HfMoN [P4/nmm], (110) surface plane, 9.0 Å film; DFT (LDA); N(E) within ~0.2 eV of EF: 0.390 states/eV per atom
Ti4NbRu5 [P4/mmm], (110) surface, 4.3 Å film; r²SCAN+SOC; N(E) within ~0.2 eV of EF: 0.654 states/eV per atom
Ir2CoZn, (110) film, about 8 Å thick, with Fe for the outermost Co; N12; N(E) within ~0.2 eV of EF: 1.077 states/eV per atom; spin polarization near EF: -19.59 %; maximum site-projected spin moment: 2.549 Bohr magnetons
BaIrP [Cmce], (001) surface plane, 15.4 Å film; DFT-r2SCAN; N(E) within ~0.2 eV of EF: 0.776 states/eV per atom
Sc₂SiS [R3̄m], (112̄0) surface plane, 9.2 Å film; r²SCAN+rVV10; N(E) within ~0.2 eV of EF: 0.580 states/eV per atom
ordered Ba₀.₈Sr₀.₂Au [P4/mmm], (110) surface plane, 5.5 Å film; DFT-PBEsol (remark: doubtful); N(E) within ~0.2 eV of EF: 0.793 states/eV per atom
Ta₆Nb, (100)-oriented film, about 10 Å thick ({210} on the underlying cubic axes), with V for the outermost Ta; DFT-PBEsol; N(E) within ~0.2 eV of EF: 1.282 states/eV per atom
TaNbPd [P4/nmm], (100) surface plane, 4.9 Å film; SCAN+rVV10; N(E) within ~0.2 eV of EF: 1.019 states/eV per atom
BaMg3 [Fm-3m], (110) surface, 11.0 Å film; DFT-HSE06; N(E) within ~0.2 eV of EF: 0.663 states/eV per atom
Y₅RuCu₄, (110)-oriented film, about 7 Å thick; DFT-HSE06; N(E) within ~0.2 eV of EF: 0.609 states/eV per atom
Ru₃PtGa₄ [R3̄m], (101̄0) surface plane, 6.1 Å film; vdW-DF2; N(E) within ~0.2 eV of EF: 0.794 states/eV per atom
Sc3HfSn2C2 [P3m1], (11-20) surface, 5.0 Å film; DFT-r2SCAN; N(E) within ~0.2 eV of EF: 0.478 states/eV per atom
Co₂Ag₂Cu [C2/m]; DFT-PBEsol; N(E) within ~0.2 eV of EF: 1.121 states/eV per atom; spin polarization near EF: -73.56 %; maximum site-projected spin moment: 1.697 Bohr magnetons
Cu₃InSe₄ [I4̄2m]; DFT-r2SCAN; N(E) within ~0.2 eV of EF: 0.646 states/eV per atom
Pd (palladium) [R3̄m], (0001) surface plane, 4.5 Å film; rVV10; N(E) within ~0.2 eV of EF: 2.384 states/eV per atom
bct tin [I4/mmm], (001) surface plane, 21.9 Å film; DFT-PBEsol; N(E) within ~0.2 eV of EF: 0.526 states/eV per atom
LaIrRhSnP [P4/nmm], (100) surface plane, 4.1 Å film; DFT (LDA); N(E) within ~0.2 eV of EF: 0.634 states/eV per atom
Ca₂Pd₂Bi [P4/mbm], (100) surface plane, 3.9 Å film; DFT-PBEsol; N(E) within ~0.2 eV of EF: 0.536 states/eV per atom
Pd₃Ag₂Sn [P2/m], (001) surface plane, 6.9 Å film; DFT-PBEsol; N(E) within ~0.2 eV of EF: 0.317 states/eV per atom
La₃Ni [Pnma], (100) surface plane, 3.5 Å film; DFT-r2SCAN; N(E) within ~0.2 eV of EF: 1.816 states/eV per atom
YMnGe [P4/nmm], (001) surface, 14.3 Å film; DFT-r2SCAN; N(E) within ~0.2 eV of EF: 0.289 states/eV per atom; spin polarization near EF: -47.97 %; maximum site-projected spin moment: 4.016 Bohr magnetons
Ag₄CuIn [P3m1], (112̄0) surface plane, 8.8 Å film; HSE12 (remark: doubtful); N(E) within ~0.2 eV of EF: 0.336 states/eV per atom
TiMo₃ [Fm3̄m], (110) surface plane, 4.4 Å film; DFT-PBEsol (remark: doubtful); N(E) within ~0.2 eV of EF: 1.085 states/eV per atom
BaAg₂Al [P6₃/mmc], (101̄0) surface plane, 4.0 Å film; HSE03+SOC; N(E) within ~0.2 eV of EF: 0.728 states/eV per atom